Computed values

Sc4Au2TlCd (P4/mmm), 1 + 1 superlattice by r2SCAN → volume per atom 20.9 Å^3/atom
Co1 Mg1 Pt1 Si2 (C2/m), (1+1) SL by PET-OMat-S (machine-learned potential) → volume per atom 15.4 Å^3/atom